Formula & Case & Functional & Remark & Result \\
\hline
reaction RuO(EtCp)* → RuO* + (EtCp)* on Ru(10-11) & - & optB88-vdW//rev-vdW-DF2 & this method puts whole depositions too far uphill & reaction energy relative to isolated adsorbed species, without coadsorbate interactions -0.15 eV \\
CH$_{3}$Cl* → CH$_{3}$* + Cl* step on a θ-CuAl$_{2}$(101) slab with mixed Al/Cu termination & - & r2SCAN+rVV10//rev-vdW-DF2 & not checked against measurements & reaction energy relative to isolated adsorbed species, without coadsorbate interactions -2.20 eV \\
Si(100)-(2×1), with one H on each dimer atom & etch step H2O2(g) → H2O (near the surface, with no covalent bond to it) + O (on the site's neighbour Si and a further Si), with the surface's Si-Si and As-Si parted (the first reaction of H2O2 near the Si-Si back bond of (*Si)2(*SiH)SiH; doped with As; As in place of a subsurface Si, two bonds from the site), 1.18 nm² cell & r2SCAN+rVV10 & not checked against measurements; a state is metallic, and so sensitive to the k-mesh; for very heavy doping, and the dopant's effect is uncertain by about 0.1 eV & reaction energy from separated reactants to product -4.09 eV \\
Langmuir–Hinshelwood step CH$_{3}$OH* + O* → CH$_{3}$O* + OH* on the (110) surface of Mo precovered with 10.7 O per nm² & in-plane cell area 1.12 nm² & RPBE//rev-vdW-DF2 & not checked against measurements; the layer rearranges into a lower form than its reference; the layer has a lower arrangement that the search missed & reaction energy relative to isolated adsorbed species, without coadsorbate interactions -0.48 eV \\
otherwise clean 1 ML Ge/Si(001)-(2×1) & reaction SiHCl* → SiCl* + H* (decomposition of an adsorbed fragment; the group's H moves to a surface Ge atom that is bonded to its site) bridging neighbouring atoms of two dimers in one row (Ge and Ge), A = 2.36 nm² per surface cell & r2SCAN+rVV10 & not checked against measurements; the reference surface relaxed to a lower form & E$_{rxn}$ 0.16 eV; ΔE to the best-site product found -0.24 eV \\
clean AlAs(110) surface & reaction Te (adatom) + As (top layer) → Te (top layer) + As (adatom) (an adatom's exchange into the top layer), A = 1.36 nm² per surface cell & RPBE//r2SCAN+rVV10 & not checked against measurements & E$_{rxn}$ 0.15 eV; ΔE to the best-site product found 0.09 eV \\
dissociation of adsorbed SiH$_{3}$Cl into adsorbed SiH$_{3}$ and Cl on CH$_{2}$CHCH$_{2}$-precovered Co/Si-terminated CoSi(100) (3.4 CH$_{2}$CHCH$_{2}$/nm²) & in-plane cell area 1.17 nm² & RPBE//rev-vdW-DF2 & not checked against measurements; the layer rearranges into a higher form than its reference, and a lower one may exist; it may split as it lands & reaction energy relative to isolated adsorbed species, without coadsorbate interactions -0.27 eV \\
dissociation of surface-bound SiH$_{3}$N(C(CH$_{3}$)(NCH$_{3}$))(CH$_{3}$) into surface-bound SiH$_{2}$N(C(CH$_{3}$)(NCH$_{3}$))(CH$_{3}$) and H on Sc/Si-terminated ScSi(010) (axes c < a < b) & - & r2SCAN+rVV10//rev-vdW-DF2 & not checked against measurements & reaction energy relative to isolated adsorbed species, without coadsorbate interactions -0.12 eV \\
Ge(110) with a single hydrogen atom chemisorbed on each first-layer germanium atom & etch step (*Ge)(*GeH)GeCl2 + HCl(g) → (*Ge)GeCl3 + *GeH2 (HCl breaking the Ge-Ge chain bond; once the site has reacted with 1 HCl), simulation cell of 1.36 nm² & HSE06-D3(BJ)//r2SCAN+rVV10 with a ωB97M-V cluster correction & not checked against measurements; other bonds change too & reaction energy from separated reactants to product 0.25 eV \\
the reaction Si2H6* → SiH3SiH2* + H* on Si-terminated PtSi(011) (axes b < a < c) precovered with 3.8 CH3 per nm² & 1.58 nm² cell & r2SCAN+rVV10//rev-vdW-DF2 & not checked against measurements & reaction energy relative to isolated adsorbed species, without coadsorbate interactions -1.58 eV \\
the reaction Al(C2H5)(acac)* → Al(C2H5)* + acac* on Al/Ru-terminated RuAl(110) & acac: acetylacetonate & RPBE//rev-vdW-DF2 & this method puts whole depositions too far uphill & reaction energy relative to isolated adsorbed species, without coadsorbate interactions 0.28 eV \\
*SiH$_{2}$I$_{2}$ → *SiH$_{2}$I + *I on the Co/Si-terminated CoSi$_{2}$(110) facet & - & RPBE//rev-vdW-DF2 & not checked against measurements & reaction energy relative to isolated adsorbed species, without coadsorbate interactions -0.98 eV \\
CH$_{3}$CH(ads) → CH$_{3}$C(ads) + H(ads) on Al-terminated D023-ZrAl$_{3}$(110) & - & rev-vdW-DF2 & not checked against measurements & reaction energy relative to isolated adsorbed species, without coadsorbate interactions 0.58 eV \\
decomposition of SiH$_{3}$Cl* to SiH$_{2}$Cl* + H* over silicon-terminated TaSi$_{2}$(10$\bar{1}$2) with preadsorbed bromine (7.9 atoms/nm²) & in-plane cell area 1.53 nm² & rev-vdW-DF2 & not checked against measurements; the surface itself rearranges; an adsorbed state may be short-lived; the layer rearranges into a higher form than its reference, and a lower one may exist; the layer has a lower arrangement that the search missed; may include a further rebuilding of the surface & reaction energy relative to isolated adsorbed species, without coadsorbate interactions 0.21 eV \\
clean silicon (001) 2×1 surface under an equibiaxial in-plane strain of −1.5% & reaction Ga (adatom) + Si (top layer) → Ga (top layer) + Si (adatom) (an adatom's exchange into the top layer), A = 2.29 nm² per surface cell & HSE06-D3(BJ)//r2SCAN+rVV10 & not checked against measurements; its electronic state is in doubt & E$_{rxn}$ 0.70 eV \\
Pt(111): AlH$_{2}$(acac)* -> AlH$_{2}$* + acac* & acac: acetylacetonate & rev-vdW-DF2 & this method puts whole depositions too far uphill; a bond is so stretched that an adsorbate may be little more than its pieces & reaction energy relative to isolated adsorbed species, without coadsorbate interactions -1.12 eV \\
surface step Al(C$_{2}$H$_{5}$)$_{2}$* + CuCl* → Al(C$_{2}$H$_{5}$)$_{2}$Cl* + Cu* on the Al/Cu-terminated (001) surface of η2-CuAl, indexed with b < c < a & - & r2SCAN+rVV10//rev-vdW-DF2 & this method puts whole depositions too far uphill & reaction energy relative to isolated adsorbed species, without coadsorbate interactions 0.15 eV \\
amorphous Ta3N5 & reaction Ta-N + H2 → Ta-H + H-N of one molecule with one Ta-N bond, lowest found in a search over such bonds & r2SCAN on r2SCAN+rVV10 geometries & the same calculation in r2SCAN+rVV10 missed its lab check on reaction energies; a learned potential made the glass; the search is unsure in glasses with a metal; the attacked bond doesn't fully break & ΔE$_{rxn}$ (vs. free molecule + empty glass, negative = favourable) -0.23 eV \\
Al(CH$_{3}$)$_{3}$* → Al(CH$_{3}$)$_{2}$* + CH$_{3}$* over IrAl(110) terminated by Al and Ir, Cl precoverage 7.8 nm⁻² & in-plane cell area 1.02 nm² & RPBE//rev-vdW-DF2 & this method puts whole depositions too far uphill; the layer rearranges into a higher form than its reference, and a lower one may exist; it may split as it lands & reaction energy relative to isolated adsorbed species, without coadsorbate interactions -0.11 eV \\
Hf(HCl)NCl* formation from Hf(NH)Cl$_{2}$* on Hf/N-terminated HfN(100) & - & rev-vdW-DF2 & this method puts whole depositions too far uphill & reaction energy relative to isolated adsorbed species, without coadsorbate interactions 2.92 eV \\
Br loss from MoO$_{2}$Br$_{2}$* to give MoO$_{2}$Br* and Br* on the Si-terminated (112) facet of tetragonal-phase MoSi$_{2}$ already carrying 12.1 O adatoms per nm² & in-plane cell area 1.24 nm² & r2SCAN+rVV10//rev-vdW-DF2 & this method puts whole depositions too far uphill; the surface itself rearranges; the layer rearranges into a higher form than its reference, and a lower one may exist; it may split as it lands; the layer has a lower arrangement that the search missed; may include a further rebuilding of the surface & reaction energy relative to isolated adsorbed species, without coadsorbate interactions -0.09 eV \\
a-Si$_{3}$N$_{4}$ (NH$_{2}$ areal density = 4.3 nm⁻², NH areal density = 4.3 nm⁻²) & etch step (*N)3Si(OH) + H2O(g) + H2O(g) → (*N)2Si(OH)2 + *NH + H2O(g) (H2O breaking the Si-N back bond, with a second H2O as the proton's relay), Si site with initial bond lengths Si-O 1.65 Å and Si-N 1.74, 1.75, 1.77 Å, breaking the 1.75 Å bond, 1.16 nm² cell & HSE06-D3(BJ)//r2SCAN+rVV10 & not checked against measurements; its edge-sharing tetrahedra may be unusually reactive; one patch of a glass that a learned potential made; one site of one small amorphous model; the surface is metastable, as it has a lower form & ΣE(isolated products) − ΣE(isolated reactants) -0.59 eV; reaction energy ΔE$_{r}$ (free reactants to adsorbed products, desorption excluded) -1.05 eV; desorption energy E$_{des}$ of the volatile product 0.46 eV \\
decomposition of surface-bound CHCHCO to surface-bound CHCHC and oxygen adatom on Ir(100) & - & rev-vdW-DF2 & not checked against measurements & reaction energy relative to isolated adsorbed species, without coadsorbate interactions 0.12 eV \\
dissociation of adsorbed N$_{2}$H$_{4}$ into 2 adsorbed NH$_{2}$ on Rh(111) at a Cp precoverage of 1.9 nm⁻² & in-plane cell area 1.57 nm² & optB88-vdW//rev-vdW-DF2 & not checked against measurements & reaction energy relative to isolated adsorbed species, without coadsorbate interactions -1.31 eV \\